| compound | case | theory | remark | result |
|---|---|---|---|---|
| methylated amorphous SiO2 (a model of SiOCH), with 2.8 Si-CH3 and 1.4 OH per nm², carrying the product of O-H* + Ru(EtCp)(dmpd) → O-Ru(EtCp)* + Hdmpd | reaction Ru(EtCp)* + H2 → RuH* + EtCpH, 1.45 nm² periodic slab model | HSE06-D3(BJ)//r2SCAN+rVV10 | not checked against measurements; from a constrained structure, not a true saddle; one patch of a glass that a learned potential made; the precursor's own reaction is doubtful; the slab may have a lower form | surface reaction barrier starting from the adsorbed state 0.89 eV; transition-state energy relative to the separated reactants 0.36 eV |
| Si(100)-2×1 fully terminated by H–Si–Si–H dimers | reaction Si-H* + SiHCl3 → Si-Cl* + SiH2Cl2 (ligand's swap with surface hydrogen), computational cell spanning 1.18 nm^2 | HSE06-D3(BJ)//r2SCAN+rVV10 | not checked against measurements | E_act (adsorbed reactants → TS) 1.59 eV; transition-state energy relative to the separated reactants 1.12 eV; back-reaction barrier from the surface-bound products 1.51 eV; overall barrier height including desorption, max(E_j − E_i) over all states i and later states j 1.59 eV |
| a-HfO2 with an OH site density of 6.7 sites/nm² | reaction O-H* + Hf(OtBu)4 → O-Hf(OtBu)3* + tBuOH (Hf(OtBu)4 = tetrakis(tert-butoxo)hafnium) at a full inhibitor layer of acetic acid (bound by AcOH + OH* → C2H3O2* + H2O; 6.7 per nm²), less one molecule per cell,, 1.19 nm² periodic slab model | r2SCAN+rVV10 | not checked against measurements; a higher saddle may lie on the way; a surface atom is drawn up, over an unknown barrier; an unconfirmed saddle; crowded by its periodic images; one patch of a glass that a learned potential made | surface reaction barrier starting from the adsorbed state 1.24 eV |